When cadmium carbodiimide (R-3m) is calculated with DFT-PBEsol, the bulk modulus is 98 GPa. When perovskite barium tin oxide (under 10 GPa) is calculated with DFT-PBE, the bulk modulus is 185 GPa. In the lab, BaSnO3 (cubic, Pm-3m) at ambient pressure shows a bulk modulus of 145.87 GPa (ceramic, 298 K, about 95% dense, derived from measured E and G).